Simulation summary

1. RbHoO2(10-14) [R-3m] grown on CsPbBr3(010) [Pnma]: r2SCAN+rVV10 work of separation 0.643 J/m2, minimum interfacial distance 2.23 Å, interface dipole -1.84 eV
2. Ir(001) coating on Pb-terminated PbTiO3(100) (tetragonal perovskite structure): r2SCAN+rVV10 (remark: this method failed a lab check: a work of adhesion's change between two substrates) work of separation 1.23 J/m2, W_adh (upper limit 2 × metal surface energy) 1.23 J/m2, contact angle 131 deg
3. Fm-3m TaC(100) on Fm-3m SrSe(100), fit 2: r2SCAN+rVV10 (remark: this method failed a lab check: work of separation) work of separation 0.671 J/m2
4. ZnGa2O4(100) [Fd-3m] grown on MgO(100) [Fm-3m]: r2SCAN+rVV10 work of separation 1.19 J/m2, minimum interfacial distance 1.92 Å, interface dipole 1.50 eV
5. P63/m Nb3Te4(10-10) on P4/nmm WO3(001): r2SCAN+rVV10 (remark: this method failed a lab check: work of separation) work of separation 0.949 J/m2
6. W(110) coating on W-terminated WC(0001) (tungsten carbide structure): r2SCAN+rVV10 work of separation 6.63 J/m2, W_adh (upper limit 2 × metal surface energy) 6.63 J/m2, contact angle 46.0 deg, interfacial distance 2.34 Å
7. BeO(11-20) [P63mc] grown on Ge(100) [Fd-3m]: r2SCAN+rVV10 work of separation 0.425 J/m2, minimum interfacial distance 2.25 Å, interface dipole -0.505 eV
8. La(0001) [P63/mmc] grown on Ti5Si3(0001) [P63/mcm]: r2SCAN+rVV10 work of separation 2.60 J/m2, minimum interfacial distance 2.83 Å, contact potential difference V_CPD -1.05 eV
9. CaF2(110) [Fm-3m] grown on Si(110) [Fd-3m], lattice match 4: r2SCAN+rVV10 work of separation 0.645 J/m2, minimum interfacial distance 1.72 Å, interface dipole -2.79 eV
10. P63/mmc Mg(0001) on I4/mmm Pt2Si(112), fit 4: r2SCAN+rVV10 work of separation 2.79 J/m2, minimum interfacial distance 2.63 Å, contact potential difference V_CPD -1.49 eV
11. CaO(100) [Fm-3m] grown on Ca3SnO(100) [Pm-3m]: r2SCAN+rVV10 work of separation 0.978 J/m2, minimum interfacial distance 2.29 Å, interface dipole -0.843 eV
12. Sr(10-11) [P63/mmc] grown on ZrC(100) [Fm-3m]: r2SCAN+rVV10 work of separation 1.31 J/m2, minimum interfacial distance 2.67 Å, contact potential difference V_CPD -1.51 eV
13. KBr(100) [Fm-3m] grown on MnF2(100) [P42/mnm], lattice match 2: r2SCAN+rVV10 work of separation 0.290 J/m2, minimum interfacial distance 2.80 Å, interface dipole -1.17 eV
14. CaS(100) [Fm-3m] grown on Sr3Ti2O7(001) [I4/mmm], lattice match 2: r2SCAN+rVV10 work of separation 0.466 J/m2, minimum interfacial distance 2.29 Å, interface dipole 0.802 eV
15. P4/mmm NbRu(101) on F-43m ZnS(110): r2SCAN+rVV10 (remark: this method failed a lab check: work of separation) work of separation 2.03 J/m2
16. CaHI(001) [P4/nmm] grown on BN(0001) [P63/mmc]: r2SCAN+rVV10 work of separation 0.252 J/m2, minimum interfacial distance 3.61 Å, interface dipole 0.261 eV
17. Gd2O3(110) [Ia-3] grown on Si3Ge(112) [P-4m2] [diamond structure (110)]: r2SCAN+rVV10 work of separation 2.03 J/m2, minimum interfacial distance 1.70 Å, interface dipole -3.28 eV
18. Ni(110) [Fm-3m] grown on AlSb(110) [F-43m]: r2SCAN+rVV10 (remark: this method failed a lab check: work of separation) work of separation 3.06 J/m2
19. KMgF3(100) [Pm-3m] grown on Cu2CdSnS4(001) [I-42m]: r2SCAN+rVV10 work of separation 0.460 J/m2, minimum interfacial distance 2.24 Å, interface dipole -0.192 eV
20. Sn(110) [I41/amd] grown on NaBr(100) [Fm-3m]: r2SCAN+rVV10 (remark: this method failed a lab check: work of separation) work of separation 0.259 J/m2
21. P6/mmm TiB2(10-11) on Fm-3m Cu(110): r2SCAN+rVV10 work of separation 3.12 J/m2, minimum interfacial distance 2.07 Å, contact potential difference V_CPD 0.126 eV
22. Mg4Nb2O9(0001) [P-3c1] grown on BaAl2O4(0001) [P6322]: r2SCAN+rVV10 work of separation 2.69 J/m2, minimum interfacial distance 2.10 Å, interface dipole -0.677 eV
23. ZnSe(110) [F-43m] grown on Si(110) [Fd-3m]: r2SCAN+rVV10 work of separation 1.99 J/m2, minimum interfacial distance 2.33 Å, interface dipole -0.322 eV
24. V(110) coating on HfO2(110) (polar orthorhombic hafnia structure): r2SCAN+rVV10 (remark: this method failed a lab check: a work of adhesion's change between two substrates) work of separation 2.50 J/m2, W_adh (upper limit 2 × metal surface energy) 2.50 J/m2, contact angle 98.4 deg
25. IrO2(110) [P42/mnm] grown on CaO2(001) [I4/mmm]: r2SCAN+rVV10 (remark: this method failed a lab check: work of separation) work of separation 0.771 J/m2
26. Pnma PtSi(100) on I4mm Pb2ZrTiO6(110) [perovskite (100)]: r2SCAN+rVV10 (remark: this method failed a lab check: work of separation) work of separation 2.01 J/m2
27. P63/mmc Zr2InN(0001) on P42/mnm MgSb2O6(001): r2SCAN+rVV10 (remark: this method failed a lab check: work of separation) work of separation 5.87 J/m2
28. TaB(010) [Cmcm] grown on NbB(010) [Cmcm], lattice match 2: r2SCAN+rVV10 work of separation 8.31 J/m2, minimum interfacial distance 2.55 Å, contact potential difference V_CPD 0.272 eV
29. Pt(100) [Fm-3m] grown on SrSe(100) [Fm-3m]: r2SCAN+rVV10 (remark: this method failed a lab check: work of separation) work of separation 1.62 J/m2
30. Zr(10-10) [P63/mmc] grown on 4H SiC(11-20): r2SCAN+rVV10 (remark: this method failed a lab check: work of separation) work of separation 4.22 J/m2
31. HfB2(0001) [P6/mmm] grown on AlN(0001)A [P63mc]: r2SCAN+rVV10 (remark: this method failed a lab check: work of separation) work of separation 4.61 J/m2
32. Fm-3m NaBr(110) on P21/c La2SiO5(010): r2SCAN+rVV10 work of separation 0.640 J/m2, minimum interfacial distance 2.24 Å, interface dipole 0.545 eV